DFT results

initially bare monoclinic HfO2(-111), then modified (O replaced by 2 Cl: 0.8 per nm²), recoil ejection of Hf from the surface, kick along the outward normal to the Hf atom, which has 5 Hf-O and 2 Hf-Cl bonds to the surface and lies 1.77 Å below the highest atom, 1.31 nm² cell at 0 K by r²SCAN+rVV10 on r²SCAN geometries (remark: not checked against measurements) => frozen-atom removal energy (to take neutral Hf far away with every atom frozen) 24.98 eV
initially bare Ge(100), with buckled dimers (p(2×2)), then modified (added F: 7.8 per nm²), recoil ejection of F from the surface, kick along the outward normal to the F atom, which has 1 F-Ge bond to the surface and is outermost, 1.28 nm² cell at 0 K by PBEsol on r²SCAN geometries (remark: the same calculation in r2SCAN missed its lab check on differences between elements' cohesive energies) => frozen-atom removal energy (to take neutral F far away with every atom frozen) 5.26 eV
initially clean W(110) with 14.2 O atoms added per nm², recoil ejection of O from the surface, topmost O, bonded to 3 W atoms of the slab, initial velocity along the outward normal, 0.85 nm² supercell, T = 0 K by RPBE on r²SCAN geometries (remark: the same calculation in r2SCAN missed its lab check on differences between elements' cohesive energies) => frozen-atom removal energy (to take neutral O far away with every atom frozen) 6.24 eV
(110) face of silicon with F at a coverage of 9.6 nm⁻² substituting for H in an original termination of one H per outermost atom, recoil ejection of F from the surface, F coordinated to 1 Si of the surface, topmost atom 0.05 Å higher, F kicked straight out along the normal, lateral cell area 1.25 nm², 0 K by r²SCAN (remark: this method missed its lab check on differences between elements' cohesive energies) => frozen-atom removal energy (to take neutral F far away with every atom frozen) 5.64 eV
initially bare TiN(100) surface with N replaced by 2 O (2.8 per nm²), recoil ejection of O from the surface, topmost O, bonded to 1 surface Ti atom, initial velocity along the outward normal, 0.71 nm² supercell, T = 0 K by r²SCAN+rVV10 on r²SCAN geometries (remark: not checked against measurements) => frozen-atom removal energy (to take neutral O far away with every atom frozen) 7.49 eV
rearranged form of bare β-Ga2O3(010), then modified (O replaced by 2 Cl: 2.9 per nm²), recoil ejection of Cl from the surface, topmost Cl, bonded to 1 surface Ga atom, initial velocity along the outward normal, 1.37 nm² supercell, T = 0 K by PBEsol on r²SCAN geometries (remark: not checked against measurements) => frozen-atom removal energy (to take neutral Cl far away with every atom frozen) 4.29 eV
bare (110) surface of rutile TiO$_{2}$, recoil ejection of O from the surface, outward normal impulse on the oxygen atom, bound to the surface via 3 titanium neighbors and recessed 1.11 Å from the highest atom, 1.15 nm² simulation cell at 0 K by PBEsol on r²SCAN geometries (remark: not checked against measurements) => frozen-atom removal energy (to take neutral O far away with every atom frozen) 9.28 eV
rearranged amorphous Al$_{2}$O$_{3}$ with OH, then modified by adding 7.2 HCl per nm², recoil ejection of HCl from the surface, outward-normal kick to the whole HCl, not covalently bound to the surface, Cl topmost, 1.11 nm² surface cell at 0 K by r²SCAN (remark: not checked against measurements; a learned potential made the glass) => frozen-atom removal energy (to take neutral HCl far away with every atom frozen) 0.36 eV